First-principles data

PET-OMat-S (machine-learned potential) predicts that the neutral Al self-interstitial in monoclinic Al2 Ga1 In2 P5 (Cm) (vs. pure elements, 30 atoms/cell) has an E_form of 2.8 eV.

optB88-vdW predicts that a (0001) slab of trigonal Co2 Fe1 (P-3m1) (thickness t = 12.3 Å) has a work function φ of 5.2 eV.